DFT results

[r2SCAN+rVV10] free-standing (010) slab of monoclinic (P21/c) HfO₂ with 8 cation layers, bare (remark: this method missed its lab check): change from the bulk in the spacing between cation layers 1 and 2 (counted from the surface, mean of both faces) = -8.1 %, change from the bulk in the spacing between cation layers 2 and 3 (counted from the surface, mean of both faces) = 1.6 %, change from the bulk in the spacing between cation layers 3 and 4 (counted from the surface, mean of both faces) = -0.5 %, change from the bulk in the spacing between cation layers 4 and 5 (counted from the surface, mean of both faces) = 0.4 %